First-principles data

When an O monomer on bare RuAl(110) is calculated with rev-vdW-DF2 (remark: the same calculation in r2SCAN+rVV10 missed its lab check on barriers), the hopping barrier along the easiest diffusion direction is 0.680 eV.
When C54-type TiSi₂(001), clean and reconstructed, after O adsorption at 3.8 nm⁻² (A = 1.57 nm² per surface cell) is calculated with r²SCAN+rVV10 (remark: a rebuilt layer, which a real surface needn't reach), the mean atomic charge (Bader) of added O coordinated by 1 Si and 2 Ti atoms is -1.50 e, the mean O-Ti bond length for added O bonded to 1 Si and 2 Ti is 2.070 Å and the mean O-Si bond length for added O bonded to 1 Si and 2 Ti is 1.699 Å.